Computed values

Within DFT (r2SCAN), Ba2La2NiAs4 (P2/m) is found to have an average volume per atom of 29.5 Å³ per atom.
Within DFT (r2SCAN), SmHoMn2Fe2Ge2C2 (Cm, monoclinic) is found to have an average volume per atom of 14.7 Å³ per atom.